Simulation summary

We ran DFT (LDA) on RbSbP<sub>2</sub> [Fd-3m] and found that its V/N is 45.2 Å³/atom. When ScSbSe<sub>2</sub>Te [P2/m] is calculated with rev-vdW-DF2, the V/N is 27.6 Å³/atom. When Mn<sub>2</sub>NiGaN [P4/mmm] is calculated with DFT (LDA), the net spin moment is 0.59 Bohr magnetons per atom. When GaAlAsSb [R3m] is calculated with revPBE (remark: without LO-TO splitting), the ω<sub>max</sub>(Γ) is 311 cm-1.